Task: estimate the r2SCAN result for ScTaB₄ [P6/mmm].
Answer: R(450 nm) 51 %, R(550 nm) 53 %, R(633 nm) 55 % and R(650 nm) 55 %